Simulation summary

Nb2Ni3Si [R-3m] by r2SCAN → total magnetic moment per atom 0.5 μ_B/atom
MnMg<sub>3</sub>O<sub>4</sub> [Cmmm, orthorhombic] by r2SCAN+U → total magnetic moment per atom 0.0 μ_B/atom
AlPd<sub>5</sub>K<sub>2</sub>As<sub>2</sub> [I4/mmm, tetragonal] by r2SCAN → total magnetic moment per atom 0.0 μ_B/atom
Cu<sub>8</sub>Tb<sub>3</sub>KSi<sub>8</sub> [P4/mmm, tetragonal] by r2SCAN (remark: 4f moments left out) → total magnetic moment per atom 0.0 μ_B/atom
MgCsSb [P4/nmm, tetragonal] by r2SCAN → total magnetic moment per atom 0.0 μ_B/atom
MgSc<sub>2</sub>C [P6<sub>3</sub>/mmc, hexagonal] by r2SCAN → total magnetic moment per atom 0.0 μ_B/atom
BiB<sub>2</sub>AsO<sub>6</sub> [P1, triclinic] by r2SCAN → total magnetic moment per atom 0.0 μ_B/atom
Ti<sub>2</sub>Zr<sub>2</sub>C<sub>3</sub>As [P6<sub>3</sub>/mmc, hexagonal] by r2SCAN → total magnetic moment per atom 0.0 μ_B/atom
Ti3WN4 [I-43m] by r2SCAN → total magnetic moment per atom 0.0 μ_B/atom
CuLaSi [P6<sub>3</sub>/mmc, hexagonal] by r2SCAN → total magnetic moment per atom 0.0 μ_B/atom
Mo<sub>6</sub>MgSe<sub>8</sub> [P-1, triclinic] by r2SCAN → total magnetic moment per atom 0.0 μ_B/atom
Cs2Rb2Ge4Ta2O15 [C2] by PBEsol → total magnetic moment per atom 0.0 μ_B/atom
W3Zn5Al10 [P321] by r2SCAN+rVV10 → total magnetic moment per atom 0.0 μ_B/atom
Ca<sub>2</sub>Si<sub>3</sub>O<sub>8</sub> [P2<sub>1</sub>/c, monoclinic] by HSE06 → total magnetic moment per atom 0.0 μ_B/atom
AlZnMg<sub>6</sub>SbTe<sub>7</sub> [Pma2, orthorhombic] by r2SCAN+rVV10 → total magnetic moment per atom 0.0 μ_B/atom
ZrHf<sub>2</sub>C<sub>2</sub>OF [R3m, rhombohedral] by r2SCAN → total magnetic moment per atom 0.0 μ_B/atom
Hf<sub>3</sub>RbN<sub>4</sub> [P6<sub>3</sub>mc, hexagonal] by r2SCAN (remark: the magnetic order is undecided) → total magnetic moment per atom 0.1 μ_B/atom
SrH<sub>2</sub>S<sub>3</sub> [P2<sub>1</sub>, monoclinic] by r2SCAN+rVV10 → total magnetic moment per atom 0.0 μ_B/atom
FeSe<sub>2</sub> [P2<sub>1</sub>/c, monoclinic] by r2SCAN+rVV10 → total magnetic moment per atom 0.0 μ_B/atom
La2Ag2Ti2GeO10 [I4/mmm] by r2SCAN → total magnetic moment per atom 0.0 μ_B/atom
LiGeS [R-3m, rhombohedral] by r2SCAN → total magnetic moment per atom 0.0 μ_B/atom
Sn<sub>3</sub>S<sub>2</sub>O<sub>24</sub>Se<sub>4</sub> [P-3, trigonal] by r2SCAN+rVV10 → total magnetic moment per atom 0.0 μ_B/atom
SnIn<sub>2</sub>Rh [P4<sub>2</sub>/mnm, tetragonal] by r2SCAN+rVV10 → total magnetic moment per atom 0.0 μ_B/atom
Ca2Sc8Pt9 [P4/mmm] by r2SCAN → total magnetic moment per atom 0.0 μ_B/atom